Within transition-state theory on ωB97M-V//PBE0-D3(BJ), the gas-phase reaction SnH3(CF3) → SnH2 + CHF3 (remark: not checked against measurements) is found to have a lg(k∞/s⁻¹) at T = 200 °C of -13.0, a lg(k∞/s⁻¹) at T = 300 °C of -8.3 and a lg(k∞/s⁻¹) at T = 400 °C of -5.0.
Within r2SCAN, an In atom (bonded to 6 O; 3.61 Å from the defect) at an O vacancy (charge +2; the missing O was bonded to 3 In and 1 Ga; nearest metals In at 2.1 Å, Ga at 2.3 Å, In at 2.5 Å, In at 3.0 Å and Ga at 3.3 Å) in amorphous InGaZnO4 (remark: such values missed their lab check, which had only other elements; a learned potential made the glass; includes a lasting rearrangement of the glass) is found to have a ¹¹⁵In NMR quadrupolar coupling parameter C_Q of 200 MHz and an EFG asymmetry parameter η of 0.56.
Within r2SCAN, an O atom (neighbours Ga at 1.82 Å (which has 3 O), Zn at 1.98 Å (4 O), Zn at 2.02 Å (5 O), Zn at 2.34 Å (5 O); 3.15 Å from the defect) at an O vacancy (charge +1; the missing O was bonded to 2 Ga and 1 Zn; nearest metals Ga at 1.8 Å, Zn at 2.2 Å, Ga at 2.9 Å, Zn at 2.9 Å and Ga at 3.2 Å) in amorphous gallium-zinc oxide (1:1 Ga:Zn) (remark: a learned potential made the glass; this form is never the stable one in HSE06) is found to have a Ns↑ − Ns↓ in the atom's PAW sphere of 0.005 electrons and a p-projected spin density integrated over the atomic PAW sphere of 0.060 electrons.
Within PBEsol, YAgSb2 [P4/nmm] (r2SCAN structure) is found to have a mean Fermi velocity vF of 9.65 ×10⁵ m/s.
Zn/Nb co-substituted wurtzite GaN with cation-site fractions of 33.3% Zn and 16.7% Nb (stress-free, Ga24Zn16Nb8N48 SQS supercell, one configuration) was studied in r²SCAN+rVV10, where its cell volume divided by the number of cation sites equals 23.93 Å^3, its c/a axial ratio equals 1.597 and its average internal parameter u equals 0.3816.
Within r2SCAN, a substitutional carbon impurity at the oxygen site next to a substitutional germanium impurity at the indium site in bixbyite In2O3 (q = +3, point group C1) is found to have an interatomic distance d_C–O from the defect C, averaged over 2 adjacent O atoms of 1.286 Å and a net integrated spin magnetization of 0 Bohr magnetons.
polar orthorhombic (Pca21) Hf0.5Zr0.5O2 with Ce on 6.25% of the cation sites ((111) film at +2% biaxial strain, one quasi-random Hf15Zr15Ce2O64 cell, uniform polarization reversal through the tetragonal structure) was studied in r²SCAN+rVV10 (remark: the tetragonal structure is distorted), where its VTS per cation equals 34.59 Å^3 and its calculated VBM–CBM gap (at the transition state) equals 2.5 eV.
Within ωB97M-V//ωB97X-D3(BJ), the gas-phase dissociation ZnEt(NMe2) → ZnEt + NMe2 (remark: not checked against measurements) is found to have a dissociation energy at 0 K of 2.90 eV.
Within HSE06//r²SCAN+rVV10, initially bare rutile TiO2(110), after replacing 0.9 O per nm² by 2 Br each (1.15 nm² cell) (remark: a rebuilt layer, which a real surface needn't reach; sensitive to the slab's thickness) is found to have a change in the vacuum level from the unmodified surface, with potentials aligned deep in the slab of 0.39 eV.
Within RPBE at r²SCAN's lattice, a substitutional nitrogen impurity at the oxygen site next to hydrogen in an interstitial position in baddeleyite (O2Zr) (charge state +2, 3-fold coordinated O site, C1 symmetry) is found to have a d(H···O) from the defect H to the closest acceptor it faces of 2.162 Å and a d(N–H) at the defect of 1.026 Å.
An F atom (bonded to Ta; one of 3 alike) of intact adsorbed TaF5 on clean (110) surface of NiAl (coverage 1.08 × 10¹⁴ cm⁻²) was studied in r²SCAN ΔSCF on r²SCAN+rVV10 geometries (remark: not checked against measurements), where its F 1s core-electron binding energy (CEBE) shift vs. isolated TaF5 (F attached to Ta, 1.88 Å from the adjacent heavy atom), with the work function of the surface without adsorbate added equals -2.84 eV, its initial-state part of the F 1s shift (relative to F bonded to Ta in gaseous TaF5, 1.88 Å from its heavy neighbour, after adding the adsorbate-free surface's work function) equals -0.13 eV and its final-state (screening) part of the F 1s shift (relative to F bonded to Ta in gaseous TaF5, 1.88 Å from its heavy neighbour, after adding the adsorbate-free surface's work function) equals -2.71 eV.
In-doped wurtzite AlN with In on 33.3% of cation sites (film orientation (0001), +3% biaxial strain, Al32In16N48 simulation cell, one quasi-random structure) was studied in HSE06 on r²SCAN+rVV10 geometries (remark: this method missed its lab check), where its calculated VBM–CBM gap (counting any defect levels) equals 2.9 eV.
tetragonal (P42/nmc) HfO2 with Ba on 3.12% of the cation sites and compensating vacancies on 1.56% of the O sites (clamped to the polar phase's (001) plane at 0% biaxial strain, in its own lowest orientation, one quasi-random Hf31BaO63 cell) was studied in HSE06 on r²SCAN+rVV10 geometries (remark: not checked against measurements; the tetragonal cell is distorted, and is tetragonal only on average), where its shift of the highest occupied level from its position in the polar Pca2_1 film, using anion alignment equals -0.09 eV and its CBO with respect to the polar Pca21 film, aligned at the anions equals 0.28 eV.
In2O3 (Ia-3) with W on 6.25% of the In sites (1.9×10²¹ cm⁻³) (periodic array of neutral dopants, site beside 6 O, at the undoped r2SCAN lattice, site symmetry 2, no spin-orbit coupling) was studied in r2SCAN (remark: not checked against measurements; another form is close in energy, and other methods may prefer it), where its EF − E_CBM of the pure host at equal electron concentration with a homogeneous compensating background charge equals 1.702 eV.
An ordered monolayer of the thiol C6H6S (R-SH → RS* + ½ H2, R = phenyl) on bare (100) surface of TiN (packing density 3.2 molecules/nm², 2 per supercell) was studied in r²SCAN+rVV10 on rev-vdW-DF2 geometries (remark: this kind of calculation missed its lab check; such changes were mostly too negative), where its work function difference (coated minus uncoated) equals 1.21 eV.
Within optB86b-vdW on r²SCAN geometries, Cu solute in Si2Ta [P6222, hexagonal] (chemical potentials bounded by the elemental phases or spontaneous vacancy formation, competing compounds not considered) (remark: the same calculation in r2SCAN missed its lab check; this route is in doubt) is found to have an equilibrium Ea for Ta-vacancy-assisted diffusion from the ground-state site, Ta-rich of 11.14 eV and a Si-rich equilibrium activation enthalpy of diffusion via V_Ta, with its most stable site as the zero of energy of 7.74 eV.